Crystal, Case, Theory, Remark, Ir-H bond length (min) [Å], Longest Ir–H bond [Å], Shortest Ir–Ir bond [Å], Maximum bond distance r_max(Ir–Ir) [Å]
clean (111) surface of iridium, "surface Ir atom (bonded to 2 H and 9 Ir; 0.1 Å above the adsorbate-free surface's top heavy atom) beside reacted H2 (split into 2 × H (on Ir)), adsorbate coverage of 0.98 per nm²", r2SCAN+rVV10, other products may be lower, 1.86, 1.87, 2.70, 2.80